DFT results

slab model of the tetragonal HfO2 (001) surface (P42/nmc, free-standing, 2 cation layers), indexed on a 3.6 × 3.6 × 5.2 Å cell, with 2 H2O taken up on each face per 25 Å² cell by r²SCAN on r²SCAN+rVV10 geometries (remark: not checked against measurements; the film left that phase as it relaxed, and what it became depends on the search) → slab energy in excess of the bulk crystal and free H2O at 0 K, divided by the total area of both surfaces -0.221 J/m^2, E_form from bulk monoclinic P21/c and free molecular H2O at 0 K -28.2 meV per cation